Simulation summary

At the r²SCAN level, a neutral Zn vacancy (site 3 of 3) in Zn12In (C2/m) (26-atom cell, In-rich) shows an energy of formation of 0.1 eV.